Compound, System, Method, Remark, Length of the shortest adsorbate-to-surface Mo-Rh bond [Å]
MoOCl₄ adsorbed on the bare (111) facet of Rh, "adsorbed as the whole molecule, 1.01 per square nanometre", rev-vdW-DF2, "at best metastable, as a reacted form is lower in r2SCAN+rVV10", 2.65